DFT results

r²SCAN predicts that magnesium tetraphosphide (MgP4) (P21/c) (pressurized to 2.5 GPa) has a first-shell Mg bond distance (max.) of 2.823 Å and a ΔV/V0 of -3.573 %.
HSE06 predicts that MgPb3Sn2Te6 (C2/m) (pressurized to 2 GPa) has a first-shell Mg bond distance (max.) of 3.026 Å and a ΔV/V0 of -4.118 %.
r²SCAN predicts that KMgCuS2 (P2/c) (pressurized to 3 GPa) has a first-shell Mg bond distance (max.) of 2.441 Å and a ΔV/V0 of -10.39 %.
r²SCAN predicts that Ca4MgTe5 (Immm) ((001) biaxial strain, ε = +1%) has a first-shell Mg bond distance (max.) of 3.196 Å and a lattice strain perpendicular to the (001) planes of -0.606 %.